DFT results

compound & space group & functional & remark & result \\
\hline
Al5Cu2IrRu & Pmm2, #25 & GGA-PBE & - & mean density of states in a window of roughly ±0.2 eV centred on E_F 0.657 states/eV per atom; DOS spin polarization near E_F -21.42 %; largest on-site spin moment 0.567 μB \\
Ru3MoHf2Si3 & Amm2, #38 & GGA-PBEsol & doubtful: the average over energy may be far from the value at the Fermi level itself, and can even change the other way & mean density of states in a window of roughly ±0.2 eV centred on E_F 0.579 states/eV per atom \\
AuCs2PBr6 & P4/mmm, #123 & WC & - & mean density of states in a window of roughly ±0.2 eV centred on E_F 0.140 states/eV per atom \\
indium antimonide & C2/m, #12 & GGA-PBE & - & mean density of states in a window of roughly ±0.2 eV centred on E_F 0.579 states/eV per atom; mean Fermi velocity ⟨v_F⟩ 10.24 10⁵ m/s \\